First-principles data

binary-encounter-Bethe (BEB) theory on G0W0 levels//ωB97X-D3(BJ) predicts that gaseous MoO2I2 (name: diiododioxomolybdenum) (remark: not checked against measurements) has an electron-impact ionization rate coefficient (Maxwellian electrons, kT = 2 eV) of 5.5e-16 m³/s, an electron-impact ionization rate coefficient (Maxwellian electrons, kT = 3 eV) of 4.5e-15 m³/s, an electron-impact ionization rate coefficient (Maxwellian electrons, kT = 5 eV) of 2.8e-14 m³/s and an electron-impact ionization rate coefficient (Maxwellian electrons, kT = 10 eV) of 1.4e-13 m³/s.
binary-encounter-Bethe (BEB) theory on Hartree-Fock orbitals with an ωB97M-V threshold gives gaseous Mo(CO)5(SMe2) (name: pentacarbonyl(dimethyl sulfide)molybdenum) (remark: not checked against measurements) an electron-impact ionization rate coefficient (Maxwellian electrons, kT = 2 eV) of 1.2e-15 m³/s, an electron-impact ionization rate coefficient (Maxwellian electrons, kT = 3 eV) of 6.8e-15 m³/s, an electron-impact ionization rate coefficient (Maxwellian electrons, kT = 5 eV) of 3.6e-14 m³/s and an electron-impact ionization rate coefficient (Maxwellian electrons, kT = 10 eV) of 1.7e-13 m³/s.